{"formula": "RbSrNb2O6", "sg": "P4/mmm", "case": "(0 0 1) surface", "xc": "r2SCAN+rVV10", "specific surface energy [J/m^2]": 1.29}